Simulation summary

Compound; Symmetry; Method; C_abs/V of a small sphere in water (400–700 nm) [μm²/μm³]; C_abs/V of a small sphere in water (700–1350 nm) [μm²/μm³]
TaV4Mo5; P4/mmm, No. 123; r2SCAN meta-GGA; 10; 4.1